First-principles data

Task: estimate the GGA-PBE result for a (110)-oriented surface of alpha-stannous sulfide (No. 62) (9.5 Å thin film).
Answer: surface energy 0.4 J/m²

Q: What does PW91 give for orthorhombic Zn2CdMgO4 (No. 38)?
A: The calculated smallest direct gap is 0.726 eV.

Q: What does GGA-PBE give for monoclinic Bi2Pb2Sr2AsCl3 (No. 8) (remark: doubtful: the cell and its end members may not have kept one structure)?
A: The energy of mixing from Sr2Pb2As3Cl3 and Sr2Pb2Bi3Cl3 in the Cm structure is 0.034 meV/atom.

Task: estimate the HSE06@PBE result for the (100) surface of NaLaCd4P4 (P2/m) (14.0 Å film).
Answer: calculated smallest direct gap 1.629 eV

Task: estimate the rev-vdW-DF2 result for an isolated sheet of rhombohedral GeSb2Se2Te2 (No. 160) (2-layer stack).
Answer: mean distance to the nearest neighbour 2.901 Å, height between the outermost atoms 24.29 Å and mean spacing of the layers 13.54 Å

Q: What does GGA-PBE give for a (10-10)-oriented surface of C14 Laves phase Re2Y (9.4 Å thin film)?
A: The density of states within about 0.2 eV of the Fermi level is 0.640 states/eV per atom.

Task: estimate the GGA-PBE result for a (100)-oriented surface of orthorhombic CoRu3 (No. 44) (5.3 Å thin film).
Answer: density of states within about 0.2 eV of the Fermi level 1.528 states/eV per atom, spin polarisation near the Fermi level -9.01 % and largest spin moment on one atom 1.633 μB

Task: estimate the GGA-PBEsol result for GeSi2O6 (C2).
Answer: lattice constant a 8.662 Å, lattice constant b 4.928 Å and lattice constant c 5.510 Å

Q: What does PET-OMAD-S (machine-learned potential) give for CsCl-type caesium bromide?
A: The shear modulus (Hill average) is 9.07 GPa, the Young's modulus (Hill average) is 22.76 GPa, the elastic constant C11 is 30.14 GPa, the elastic constant C12 is 8.05 GPa, the elastic constant C44 is 7.95 GPa and the Poisson's ratio (Hill average) is 0.254.
Experimentally, it has a shear modulus of 8.85 GPa (CsCl structure, polycrystal, 298 K, Voigt-Reuss-Hill average of single-crystal constants, from single-crystal elastic constants), a Young's modulus of 22 GPa, a C11 of 30.63 GPa (CsCl type, single crystal, 298 K, adiabatic), a C12 of 8.07 GPa (CsCl type, single crystal, 298 K, adiabatic), a C44 of 7.5 GPa (single crystal, 293 K, ultrasonic) and a Poisson's ratio of 0.262 (polycrystal, 260 K, Hill average computed from single-crystal elastic constants).

Q: What does GGA-PBE give for the (100) surface of Ga6P3Sb2As (C2) (18.4 Å film)?
A: The calculated smallest direct gap is 0.670 eV.

Q: What does GGA-PBE give for a neutral vacancy on the N sublattice (V_N) (next to 1 Ge and 2 Si) in tetragonal ordered Ge0.5Si2.5N4 (No. 82) (28 atoms/cell)?
A: The net spin moment of the cell is 0.999 μB and the largest spin moment on one atom is 0.161 μB.

Task: estimate the r²SCAN result for orthorhombic ZnGeCSe (No. 24) (at a (100) biaxial strain of +3%, indices referred to the ordered structure's axes).
Answer: calculated widest gap near the Fermi level 0.479 eV and calculated gap between filled and empty levels 0.479 eV